Calculated properties

r2SCAN+rVV10 gives tetragonal Cd4Ag2PtPd [P4/mmm] a G of 31 GPa and a Young's modulus of 87 GPa.
r²SCAN predicts that brezinaite (Cr3S4) [C2/m] has a crystallographic density Dx of 3.90 g/cm³, a cohesive energy of 4.20 eV/atom and a DOS at the Fermi level of 0.17 per eV per atom. Experimentally, Cr3S4 (C2/m) has a density of 4.16 g/cm³.
r²SCAN predicts that tetragonal Re2ZrSi6 [I4/mmm] has a total magnetic moment per atom of 0.00 μB per atom.
r2SCAN+rVV10 predicts that cubic HgPtCs2 [Fm-3m] has a G of 6 GPa and a Young's modulus of 17 GPa.
r²SCAN predicts that tetragonal SnNi2Mn2As [I-42d] has an E_f of -0.30 eV/atom.
r2SCAN+U predicts that monoclinic FeMnF6 [C2/m] has a volume of 17.4 Å^3/atom.
PBE force theorem gives LiNi2CrO4 [P-1] (transition: Curie) a Curie–Weiss temperature from the magnetic force theorem of -180 K.
r²SCAN predicts that orthorhombic FeHfSi [Pnma] has an E_f of -0.69 eV/atom.
r2SCAN+rVV10 gives CuMn2Se3 [Cmc21] a crystallographic density Dx of 4.95 g/cm³, a decomposition energy ΔEd (compound minus competing phases) of 63 meV/atom, a cohesive energy of 3.82 eV/atom and a DOS at the Fermi level of 0.33 per eV per atom.
r2SCANh gives LuSBr [Pnma] a total magnetic moment per atom of 0.00 μB per atom.
r²SCAN predicts that orthorhombic ZnOHF [Pnma] has a calculated Eg of 3.40 eV. Experiment gives ZnOHF (Pna21) an optical gap of 3.6 eV (298 K, direct transition assumed in Tauc analysis, UV-Vis Tauc plot).
r2SCAN+rVV10 predicts that orthorhombic Eu3SBr4 [Amm2] has an E_f of -2.25 eV/atom.